* Cs<sub>2</sub>AuI (space group Cmcm, orthorhombic): PBEsol transverse acoustic velocity v<sub>T</sub> in polycrystalline form 1.013 km/s, Debye temperature from elastic wave velocities 92.97 K
* ordered FrRbAg<sub>2</sub>Te<sub>1.5</sub>Se<sub>0.5</sub> (space group Cm, monoclinic): PET-MAD-S 1.6+D3(BJ) (machine-learned potential) transverse acoustic velocity v<sub>T</sub> in polycrystalline form 1.488 km/s, Debye temperature from elastic wave velocities 151.5 K
* Pd<sub>3</sub>PtTe<sub>4</sub> (space group C2/m, monoclinic): PET-MAD-S 1.6 (machine-learned potential) transverse acoustic velocity v<sub>T</sub> in polycrystalline form 1.099 km/s, Debye temperature from elastic wave velocities 132.9 K
* Ag<sub>2</sub>Au<sub>3</sub>Sn (space group P1, triclinic): MACE-MPA-0 (machine-learned potential) transverse acoustic velocity v<sub>T</sub> in polycrystalline form 1.094 km/s, Debye temperature from elastic wave velocities 138.5 K
* ordered Ba<sub>0.5</sub>Ca<sub>0.5</sub>TiO<sub>3</sub> (space group R3, rhombohedral): rigid-ion Morse (force field) transverse acoustic velocity v<sub>T</sub> in polycrystalline form 3.479 km/s, Debye temperature from elastic wave velocities 485.5 K
* Mn<sub>3</sub>RuSn<sub>8</sub> (space group P422, tetragonal): MACE-MPA-0 (machine-learned potential) transverse acoustic velocity v<sub>T</sub> in polycrystalline form 2.203 km/s, Debye temperature from elastic wave velocities 266.7 K
* Mn2InB2 (space group Cmmm): HSE06 transverse acoustic velocity v<sub>T</sub> in polycrystalline form 3.414 km/s, Debye temperature from elastic wave velocities 524.8 K
* Ga<sub>2</sub>Al<sub>2</sub>N<sub>3</sub>P (space group Cmm2, orthorhombic): PBEsol transverse acoustic velocity v<sub>T</sub> in polycrystalline form 4.397 km/s, Debye temperature from elastic wave velocities 620.1 K